DFT results

Crystal & Space group & System & Theory & Remark & Result \\
\hline
sapphire (aluminum(III) oxide) & - & point defect W(Al), total magnetization (μB): 0 for q = -3, 1 for q = -4 & r²SCAN & one charge is never the lowest (negative U); an unsure charge correction; a lower state was found & ΔQ (-3/-4) 9.64 amu^½ Å; peak atomic displacement for the -3/-4 charge-state pair 1.27 Å \\
V_As near the Al₂O₃/As-terminated GaAs(001) interface & - & 3.6 Å into the GaAs from interface 1, the upper As-terminated (001) face of GaAs against Al2O3, at a site bonded to 4 Ga & HSE & one site in one model; one charge is only metastable; includes a wider rearrangement of the stack; the defect moves or rebonds away from this site; this method missed its lab check; includes rebonding & ΔQ (+3/+1) 20.1 amu^½ Å \\
cubic diindium trioxide & - & point defect Se(O), total magnetization (μB): 0 for q = +2, 1 for q = +1 & DD-r2SCAN & one charge is never the lowest (negative U) & ΔQ (+2/+1) 4.96 amu^½ Å; peak atomic displacement for the +2/+1 charge-state pair 0.34 Å \\
monoclinic HfO2 & P21/c & In on Hf's site next to Lu on Hf's site, net spin 0 μB at charge 0 and 1 μB at charge -1 & DD-r2SCAN & one charge is never the lowest (negative U) & ΔQ (0/-1) 6.36 amu^½ Å; peak atomic displacement for the 0/-1 charge-state pair 1.00 Å \\
β-gallium sesquioxide & C2/m & C(O)-V(O), at O sites with 3 Ga neighbors (average 1.91 Å) and 4 Ga neighbors (average 2.01 Å), spin moment 0 μB in the 0 charge state and 1 μB in the -1 charge state & HISS & one charge is never the lowest (negative U) & ΔQ (0/-1) 8.85 amu^½ Å; peak atomic displacement for the 0/-1 charge-state pair 1.00 Å \\
aluminium nitride (AlN) & - & Mg(Al)-V(Al), net spin moment: 2 μB for charge +2, 1 μB for charge +1, metastable defect configuration for charge +1 & DD-r2SCAN & the same atoms are lower as another defect; one charge is never the lowest (negative U) & ΔQ (+2/+1) 1.15 amu^½ Å; peak atomic displacement for the +2/+1 charge-state pair 0.10 Å \\
elemental silicon (Si) & - & Bi(Si)-Siᵢ, net spin moment: 1 μB for charge +2, 0 μB for charge +1, metastable defect configuration for charge +1 & DD-r2SCAN & one charge is never the lowest (negative U); it has rearranged away from the named sites; the pair isn't bound at some charges & ΔQ (+2/+1) 2.89 amu^½ Å; peak atomic displacement for the +2/+1 charge-state pair 0.50 Å \\
cadmium(II) telluride (CdTe) & - & point defect Cr(Cd), total magnetization (μB): 4 for q = 0, 5 for q = -1 & r²SCAN & - & ΔQ (0/-1) 4.97 amu^½ Å; peak atomic displacement for the 0/-1 charge-state pair 0.13 Å \\
germanium (Ge) & - & N(Ge)-Oᵢ, total magnetization (μB): 1 for q = 0, 0 for q = -1 & r²SCAN & - & ΔQ (0/-1) 3.60 amu^½ Å; peak atomic displacement for the 0/-1 charge-state pair 0.37 Å \\
near-interfacial O vacancy in the am-Al₂O₃/SnO(001) heterostructure & - & distance to interface 2 = 6.1 Å, in a-Al₂O₃, Al coordination number 3 & HSE06+D3(BJ) & one site in one model; one charge is only metastable; not converged with the cell's size; a lower structure may be missing; this method missed its lab check; includes rebonding & ΔQ (+2/0) 11.6 amu^½ Å \\
substitutional In on an Si site near the amorphous SiO₂/amorphous InGaZnO₄ interface & - & distance to interface 2 = 0.9 Å, in a-SiO₂, O coordination number 4 & HSE & one site in one model; includes a wider rearrangement of the stack; involves a charge at which the stack's own anions bond to each other; not converged with the cell's size; this method missed its lab check; includes rebonding & ΔQ (+1/0) 23.3 amu^½ Å \\
O-vacancy defect close to the Al₂O₃-on-In₀.₅Ga₀.₅As(001) interface (In₀.₅Ga₀.₅As termination: As) & - & 3.6 Å into the amorphous Al2O3 from interface 2, the lower As-terminated (001) face of In0.5Ga0.5As against Al2O3, at a site bonded to 3 Al & HSE & one site in one model; one charge is only metastable; the glass itself may hold the carrier; includes a wider rearrangement of the stack; not converged with the cell's size; a lower structure may be missing; this method missed its lab check; includes rebonding & ΔQ (+2/0) 16.3 amu^½ Å \\